Calculated properties

LAK on r2SCAN geometries predicts that an O atom (bonded to 2 In and 2 Ga; to 2 In and 1 Ga without the defect; 2.66 Å from the defect) at an O vacancy holding one H (charge -1; as H on metal; the missing O was bonded to 2 In, 1 Ga and 1 Zn; nearest metals In at 1.9 Å, Ga at 1.9 Å, Zn at 2.0 Å, In at 2.7 Å and Ga at 3.6 Å) in InGaZnO<sub>4</sub> (amorphous, quench rate = 270 K/ps) (remark: such values missed their lab check; a learned potential made the glass; it may ionize in a larger cell; metals trap two of the electrons, and in HSE06 such forms are almost never as stable as charge +1) has a C_Q(¹⁷O) of -2.10 MHz.
r2SCAN with semicore states predicts that an O atom (bonded to 3 In and 1 Zn at 1.95 to 2.31 Å) in In-Ga-Zn oxide (amorphous, 3:1:2 metal atomic ratio) (defect-free, quenched sample 5) (remark: such values missed their lab check; a learned potential made the glass) has a C_Q(¹⁷O) of 2.24 MHz.
r²SCAN predicts that an O atom (bonded to 2 In and 1 Ga; to 3 In and 1 Ga without the defect; 2.30 Å from the defect) at an O vacancy (charge 0; the missing O was bonded to 2 In and 1 Ga; nearest metals Ga at 1.6 Å, In at 1.9 Å, In at 2.6 Å, Zn at 2.7 Å and Zn at 2.9 Å) in In-Ga-Zn oxide (amorphous, 2:1:1 metal atomic ratio) (remark: such values missed their lab check; a learned potential made the glass; the sign means little, as η is near 1) has a C_Q(¹⁷O) of 4.07 MHz and an EFG tensor asymmetry of 0.95.
r²SCAN gives an O atom (bonded to 3 Ga at 1.87 to 1.89 Å) in amorphous Ga<sub>2</sub>O<sub>3</sub> (defect-free, quenched sample 3) (remark: such values missed their lab check; a learned potential made the glass) a C_Q(¹⁷O) of 6.14 MHz and an EFG tensor asymmetry of 0.07.
HSE06 on r2SCAN geometries predicts that an O atom (bonded to 2 Ga and 1 Zn; 3.81 Å from the defect) at interstitial H (charge +1; as a hydroxyl; nearest metals Ga at 2.4 Å, Ga at 2.4 Å, Ga at 2.9 Å, Ga at 3.1 Å and Ga at 3.7 Å) in amorphous oxide of Ga and Zn in the atomic ratio 1:1 (remark: such values missed their lab check; a learned potential made the glass) has a C_Q(¹⁷O) of 6.73 MHz.